First-principles data

[rev-vdW-DF2] alpha-MoTe₂, neutral interstitial Te (Teᵢ), in the tellurium-rich limit, using a cell of 24 atoms (remark: doubtful): formation energy E_f = 3.94 eV
[PBEsol] SnGe6C (P3m1), neutral Sn vacancy, 32-atom cell, from the pure elements: formation energy E_f = 3.36 eV
[r2SCAN] MgCdZn₄O₆ (Pmm2), neutral O vacancy (V_O) (next to 1 Cd and 3 Zn), 24-atom supercell, referenced to the pure elements (remark: doubtful: it includes the strain energy of another functional's geometry): formation energy E_f = 3.65 eV
[PBE+D3(BJ)] NbPtSSe₃ (P3m1), neutral Se on the S site (Se_S), 24-atom supercell, referenced to the pure elements: formation energy E_f = 0.38 eV
[TPSS] Mo3ReS8 (Pmm2), neutral S-on-Mo antisite (site 3 of 3), 24-atom cell, from the pure elements (remark: doubtful: it includes the strain energy of another functional's geometry): formation energy E_f = 6.16 eV
[LDA] ordered WS₁.₅Se₀.₅ (P3m1), neutral Se on the W site (Se_W) (next to 6 S), 24-atom supercell, referenced to the pure elements (remark: doubtful: it includes the strain energy of another functional's geometry): formation energy E_f = 6.19 eV
[PBEsol] Na₂SeO₄ (Fddd), neutral O vacancy (V_O), 28-atom supercell, referenced to the pure elements (remark: doubtful: it includes the strain energy of another functional's geometry): formation energy E_f = 1.31 eV
[r2SCAN+D3(BJ)] tungstenite (WS₂) (P6₃/mmc), neutral H in an interstitial position (Hᵢ), in the tungsten-rich limit, using a cell of 24 atoms: formation energy E_f = 1.83 eV
[PET-OMat-S (machine-learned potential)] TaMo₂CrN₄ (P3m1), neutral Ta on the Cr site (Ta_Cr), 32-atom supercell, referenced to the pure elements: formation energy E_f = -0.71 eV
[PBE] BeCo2O3 (Imm2), neutral Be vacancy, 30-atom cell, from the pure elements (remark: doubtful): formation energy E_f = 3.85 eV
[SevenNet-l3i5 (machine-learned potential)] SiO₂ (Ima2), neutral O vacancy (V_O) (site 3 of 3), in the oxygen-rich limit, using a cell of 48 atoms: formation energy E_f = 5.38 eV
[SevenNet-l3i5+D3(BJ) (machine-learned potential)] ordered Ga₀.₂Al₀.₈P (Cm), neutral Al vacancy (V_Al) (site 3 of 4), 30-atom supercell, referenced to the pure elements: formation energy E_f = 3.90 eV